Simulation summary

Formula & Symmetry & Case & Theory & Remark & Result \\
\hline
TiGeSb & P4/nmm & (001) surface, slab: large & r²SCAN & - & r2SCAN-calculated hydrogen adsorption energy ΔE_H -0.09 eV \\
Ga2Ta3N2 & P-6m2 & (0001) slab & r²SCAN & - & r2SCAN-calculated hydrogen adsorption energy ΔE_H -0.46 eV \\
Cu2O & I4/mmm & (001) slab, slab: large & r²SCAN & - & r2SCAN-calculated hydrogen adsorption energy ΔE_H 0.55 eV; E_ads(H) − E_ads(O) (r2SCAN) -1.56 eV \\
Mg5Hg3 & P63/mcm & (10-12) surface, slab: large & r²SCAN & - & r2SCAN-calculated hydrogen adsorption energy ΔE_H 0.01 eV \\
Mn2B & P4/nmm & (001) slab, slab: large & r²SCAN & - & r2SCAN-calculated hydrogen adsorption energy ΔE_H -0.15 eV; r2SCAN-calculated chlorine adsorption energy ΔE_Cl -0.53 eV; E_ads(H) − E_ads(Cl) (r2SCAN) 0.38 eV \\
Co3Ir5 & C2/c & (20-1) surface & r²SCAN & - & r2SCAN-calculated hydrogen adsorption energy ΔE_H -0.60 eV; r2SCAN-calculated sulfur adsorption energy ΔE_S -2.10 eV; E_ads(H) − E_ads(S) (r2SCAN) 1.50 eV \\
Rh2CrSe4 & C2/m & (20-1) slab & r²SCAN & - & r2SCAN-calculated hydrogen adsorption energy ΔE_H -0.09 eV; r2SCAN-calculated oxygen adsorption energy ΔE_O 1.63 eV; E_ads(H) − E_ads(O) (r2SCAN) -1.72 eV \\
Sn10Ga3Zn3Ni8 & R3m & - & r²SCAN & - & r2SCAN-calculated hydrogen adsorption energy ΔE_H -0.15 eV; r2SCAN E_ad(CO) -1.55 eV; r2SCAN adsorption energy of H relative to that of CO 1.39 eV \\
SrCu4Al & Cmmm & (110) surface, slab: large & r²SCAN & - & r2SCAN-calculated hydrogen adsorption energy ΔE_H -0.77 eV \\
Mo3GaSi5 & P3221 & (0001) surface & r²SCAN & - & r2SCAN-calculated hydrogen adsorption energy ΔE_H -0.19 eV \\
1T-SiTe2 & P-3m1 & (0001) surface, slab: large & r²SCAN & - & r2SCAN-calculated hydrogen adsorption energy ΔE_H 0.60 eV; r2SCAN E_ad(OOH) 4.83 eV; r2SCAN adsorption energy of H relative to that of OOH -4.22 eV \\
PdNiSb2 & P-3m1 & (10-10) slab, slab: large & r²SCAN & - & r2SCAN-calculated hydrogen adsorption energy ΔE_H -0.14 eV; r2SCAN E_ad(CO) -1.09 eV; r2SCAN adsorption energy of H relative to that of CO 0.95 eV \\
Ga9Ge2BiAs6 & Imm2 & (010) slab & r²SCAN & - & r2SCAN-calculated hydrogen adsorption energy ΔE_H -0.32 eV; r2SCAN E_ad(OH) -0.28 eV; r2SCAN adsorption energy of H relative to that of OH -0.04 eV \\
Fe21Ge4BAs3 & P-3m1 & (0001) surface, slab: large & r²SCAN & - & r2SCAN-calculated hydrogen adsorption energy ΔE_H -0.88 eV; r2SCAN-calculated sulfur adsorption energy ΔE_S -1.95 eV; E_ads(H) − E_ads(S) (r2SCAN) 1.07 eV \\
CuNi7Ge2Si2 & Pm & (100) slab, slab: large & r²SCAN & - & r2SCAN-calculated hydrogen adsorption energy ΔE_H -0.38 eV \\
Zn7Ir22Nb7 & Pmmm & (001) slab & r²SCAN & - & r2SCAN-calculated hydrogen adsorption energy ΔE_H -0.81 eV \\
Ru2SrP2 & I4/mmm & (001) slab, slab: large & r²SCAN & - & r2SCAN-calculated hydrogen adsorption energy ΔE_H 0.15 eV; r2SCAN E_ad(CH3) 0.88 eV; r2SCAN adsorption energy of H relative to that of CH3 -0.73 eV \\
Au2Ti3N2 & R-3m & (0001) slab, slab: large & r²SCAN & - & r2SCAN-calculated hydrogen adsorption energy ΔE_H 0.08 eV \\
Cu5Si & C2/m & (001) slab, slab: large & r²SCAN & - & r2SCAN-calculated hydrogen adsorption energy ΔE_H 0.26 eV \\
CuGeAsTe & Pmn21 & (010) slab, slab: large & r²SCAN & - & r2SCAN-calculated hydrogen adsorption energy ΔE_H 0.68 eV \\
IrO2 & P-3m1 & (0001) surface, slab: large & r²SCAN & - & r2SCAN-calculated hydrogen adsorption energy ΔE_H -0.77 eV \\
Ni2InPb2Bi4 & Pmn21 & (001) surface, slab: large & r²SCAN & - & r2SCAN-calculated hydrogen adsorption energy ΔE_H 0.52 eV \\
MoAs2S & P-1 & (101) surface, slab: large & r²SCAN & - & r2SCAN-calculated hydrogen adsorption energy ΔE_H 0.10 eV; r2SCAN E_ad(OH) 0.15 eV; r2SCAN adsorption energy of H relative to that of OH -0.05 eV \\
ZrGeSi & Cmcm & (021) surface, slab: large & r²SCAN & - & r2SCAN-calculated hydrogen adsorption energy ΔE_H -0.19 eV \\
Sc3TiTa4C8 & C2/m & - & r²SCAN & - & r2SCAN-calculated hydrogen adsorption energy ΔE_H -0.73 eV; r2SCAN-calculated chlorine adsorption energy ΔE_Cl -0.80 eV; E_ads(H) − E_ads(Cl) (r2SCAN) 0.07 eV \\
Al3Ga2CoZr & Cmmm & slab: large & r²SCAN & −0.83 eV on another face & r2SCAN-calculated hydrogen adsorption energy ΔE_H -0.16 eV \\
Ta3CdS6 & P6322 & (0001) slab, slab: large & r²SCAN & - & r2SCAN-calculated hydrogen adsorption energy ΔE_H -0.56 eV \\
omega-Hf & - & - & r²SCAN & −0.86 eV on another face & r2SCAN-calculated hydrogen adsorption energy ΔE_H -1.28 eV \\
CuMn2 & C2/m & (001) slab, slab: large & r²SCAN & - & r2SCAN-calculated hydrogen adsorption energy ΔE_H -0.32 eV; r2SCAN-calculated chlorine adsorption energy ΔE_Cl -1.52 eV; E_ads(H) − E_ads(Cl) (r2SCAN) 1.20 eV \\
Hf2Pd4Pt9 & Cmmm & (010) surface & r²SCAN & - & r2SCAN-calculated hydrogen adsorption energy ΔE_H -0.53 eV; r2SCAN E_ad(OH) 0.20 eV; r2SCAN adsorption energy of H relative to that of OH -0.73 eV \\
ThNd6Se8 & Fm-3m & (100) slab, slab: large & r²SCAN & - & r2SCAN-calculated hydrogen adsorption energy ΔE_H -0.37 eV \\
Cu8Y & R-3m & (0001) slab, slab: large & r²SCAN & - & r2SCAN-calculated hydrogen adsorption energy ΔE_H -0.41 eV; r2SCAN-calculated sulfur adsorption energy ΔE_S -1.24 eV; E_ads(H) − E_ads(S) (r2SCAN) 0.82 eV \\